La2 Rh1 Sn4 in Amm2 | r2SCAN | field gradient Vzz (Rh): -1.17 ×10²¹ V/m² | field gradient's asymmetry (Rh): 0.19
BaAu5In in I-4m2 | r2SCAN | shear modulus: 17.9 GPa | Young's modulus: 50.5 GPa | Poisson ratio: 0.41 | density: 13.6 g/cm³ | hydrostatic bulk modulus: 89.0 GPa | universal anisotropy index: 1.3
In1 Pd3 in Pmmn | r2SCAN | colour CIELAB (L*): 82 | colour CIELAB (a*): 0.00 | colour CIELAB (b*): 5 | colour CIELAB (C*): 5
Sn5Sb4As in I4/mmm | r2SCAN+rVV10 | bulk modulus: 63 GPa